K2TiI4Cl2 (C2/m) was studied in r2SCAN+rVV10, where its effective mass of electrons equals 2.00 mₑ.

Within r2SCAN+rVV10, Rb2LiSbCl6 (No. 225) is found to have an effective mass of electrons of 0.73 mₑ.

TlCaErBr6 (No. 163) was studied in r2SCAN+rVV10, where its effective mass of electrons equals 1.20 mₑ.

Within r2SCAN+rVV10, Cs8O3Br2 (C2/m) is found to have an effective mass of electrons of 0.46 mₑ.

CaWO4·2H2O (No. 15) was studied in r2SCAN+rVV10, where its effective mass of electrons equals 3.00 mₑ.

Within r2SCAN, beta-bismuth(III) fluoride is found to have an effective mass of electrons of 3.00 mₑ.

Within r2SCAN+U, Mn2Cr3O12 (No. 14) is found to have an effective mass of electrons of 32.00 mₑ.

Within r2SCAN+rVV10, MnFeSe2 (No. 115) is found to have an effective mass of electrons of 2.10 mₑ.